{"formula": "Cu3Se2", "sg": "R32", "xc": "DFT-HSE06", "C33 [GPa]": 86.04, "C44 [GPa]": 21.72, "Poisson's ratio from the Hill-averaged bulk and shear moduli": 0.352, "polycrystalline longitudinal sound velocity [km s⁻¹]": 3.813, "aggregate shear-wave velocity V_S [km s⁻¹]": 1.820, "θ_D^el [K]": 236.4}
{"formula": "Fe7Pt", "sg": "Pmmm, #47", "xc": "OFR2", "remark": "doubtful: it includes the strain energy of another functional's geometry", "enthalpy of formation [eV per atom]": -0.02}
{"formula": "Ru6Al4CuNi", "sg": "P3m1", "case": "on the lattice of Ru6Co4CuNi", "xc": "DFT-r2SCAN", "mean distance to the closest neighbouring atom [Å]": 2.504, "average Al-site bond length (12 nearest neighbors) [Å]": 2.612}
{"formula": "PrAg7O12", "sg": "Im-3, #204", "case": "+0.75% uniaxial strain along [110]", "xc": "DFT-r2SCAN", "near-Fermi-level density of states (DOS, window half-width ≈ 0.4 eV) [states/eV per atom]": 0.312, "E(ε) − E(0) [meV per atom]": 0.256, "uniaxial normal stress (compression negative) [GPa]": 0.980}
{"formula": "AuVF6", "sg": "R-3", "case": "+2% uniaxial strain along [0001]", "xc": "DFT-PBEsol", "computed VBM–CBM gap [eV]": 0.62}
{"formula": "Ag2CuF4", "sg": "Cmce, #64", "case": "+0.5% biaxial strain in the (001) plane", "xc": "DFT-r2SCAN", "computed VBM–CBM gap [eV]": 1.20}
{"formula": "Al2GaSb2As", "sg": "I4mm, #107", "xc": "WC", "remark": "doubtful: it includes the strain energy of another functional's geometry", "enthalpy of formation [eV per atom]": -0.03}
{"formula": "CdB2O4", "sg": "I4/m, #87", "xc": "DFT-HSE06", "volume [Å³/atom]": 10.6}
{"formula": "Ag3VS3Te", "sg": "R3m", "xc": "DFT-r2SCAN", "volume [Å³/atom]": 27.6}
{"formula": "Li2ThBi2", "sg": "P-3m1", "case": "at 1 GPa", "xc": "LDA+SOC", "volume [Å³/atom]": 26.0}
{"formula": "anti-Ruddlesden–Popper Ca4As2O", "xc": "DFT-HSE06", "computed E_g (direct) [eV]": 2.255}
{"formula": "BiTe", "sg": "Fm-3m, #225", "xc": "MS1", "near-Fermi-level density of states (DOS, window half-width ≈ 0.4 eV) [states/eV per atom]": 0.724}